Calculated properties

We ran SG4 on Al$_4$CuNi$_3$ (Im-3m) and found that its density of states within about 0.4 eV of the Fermi level is 0.347 states/eV per atom. We ran TPSSh on Se substituting for S in BeAg2GeS4 (I-4) (3.12% Se) and found that its calculated widest gap near the Fermi level is 2.395 eV and its calculated gap between filled and empty levels is 2.395 eV. We ran DFT-PBEsol on Hf$_2$Cr$_2$C$_3$ (R3m) (remark: doubtful) and found that its lattice constant a is 3.149 Å and its lattice constant c is 27.49 Å. When the InAg$_5$Au$_4$ (100) surface (C2/m) (film thickness 7.2 Å) is calculated with WC, the work function is 4.38 eV.